## AgAu6Al5 (P3m1)
DFT-PBEsol results
density: 11.88 g/cm³
mean distance to the nearest neighbour: 2.665 Å
lattice constant a: 2.990 Å
lattice constant c: 25.72 Å
mean distance from the Al site to its 12 nearest neighbours: 2.842 Å

## CuCo2Pd (P4mm)
DFT-PBE results
density: 9.647 g/cm³
mean distance to the nearest neighbour: 2.507 Å
lattice constant a: 2.650 Å
lattice constant c: 7.055 Å
mean distance from the Cu site to its 13 nearest neighbours: 2.674 Å